With MGGAC, we obtain for an Au substitutional on Hg in ordered Mg0.75Hg0.25Se (space group Pmn21, #31) (1 out of 4) a total spin moment m_s of the cell of 0.994 μ_B and a maximum local spin moment of 0.325 μ_B.

With r2SCAN+D3(BJ), we obtain for a Ge substitutional on Bi in BiTeSe4 (space group P-1, #2) (1 out of 6) a density of electronic states g(E) within roughly 0.4 eV on either side of the Fermi level of 0.411 states/eV per atom.

Calculations on a (0 1 0)-oriented surface of Na5InO4 (space group Pmmn, #59) (t_film = 11.4 Å) with hybrid DFT (HSE06) yield a calculated direct gap E_g,dir of 2.654 eV.

With HSE12s, we obtain for a Sb substitutional on Rh in L12 VRh3 (1 out of 24) a density of electronic states g(E) within roughly 0.4 eV on either side of the Fermi level of 0.455 states/eV per atom.

With MACE-MPA-0+D3(BJ) (machine-learned potential), we obtain for a neutral Se-site vacancy (site 3 of 3) in Mg4Zn4S5Se3 (space group P3m1, #156) (relative to the pure elements, supercell of 48 atoms) a defect formation enthalpy ΔH_f of 3.96 eV.

Calculations on a neutral B interstitial in NaBH3 (space group P-1) (60-atom cell) with hybrid DFT (HSE06) yield a calculated maximum gap around the Fermi energy of 2.543 eV, a calculated energy gap between occupied and unoccupied states of 2.241 eV, a total spin moment m_s of the cell of 1 μ_B and a maximum local spin moment of 0.073 μ_B.

Calculations on Ag2TeS (space group Cmc21) with PET-MAD-S 1.6 (machine-learned potential) (remark: without LO-TO splitting) yield an ω_max(Γ) of 262 1/cm.

With r2SCAN+rVV10, we obtain for a Cr substitutional on Zn in Ti2ZnN MAX phase (1 out of 8) an energy of substitution of 1.07 eV.

Experimentally, bulk GaS (phase not stated) has a band gap of 2.5 eV (indirect, bulk). With hybrid DFT (HSE06), we obtain for a (1 0 0)-oriented surface of GaS (space group Pnnm, #58) (t_film = 10.4 Å) a calculated E_g of 2.32 eV.

Calculations on the neutral In self-interstitial in In3AlPAs3 (space group Pm, #6) (relative to the pure elements, supercell of 32 atoms) with r2SCAN+D3(BJ) yield a defect formation enthalpy ΔH_f of 3.62 eV.

With hybrid DFT (HSE06), we obtain for SrSnH6 (space group R-3, #148) a median photon energy of the optical transitions of 6.797 eV.

With DFT (r2SCAN), we obtain for the (100) surface of CaLa2O2 (space group I4/mmm) (8.2 Å film) a work function φ of 2.48 eV.

With r2SCAN+rVV10, we obtain for an ultrathin sheet of Mg2MnI6 (space group P-31m, #162) (1-layer) an average nearest-neighbor distance of 2.909 Å, a thickness between the outermost atoms of 3.332 Å and a lattice constant a of 7.177 Å.

With hybrid DFT (HSE06), we obtain for an Au substitutional on Pd (next to 10 Pd and 2 V) in VPd8 (space group I4/mmm, #139) (1 out of 24) an energy of substitution of 0.04 eV.

With r2SCAN-L, we obtain for Ti3SiGe5 (space group C2, #5) (remark: doubtful: it includes the strain energy of another functional's geometry) an E_form of -0.32 eV per atom.

With DFT-PBEsol, we obtain for Fe4Ir (space group I4/m, #87) a S-wave velocity of the polycrystalline material of 2.981 km/s and a Debye temperature from elastic wave velocities of 435.0 K.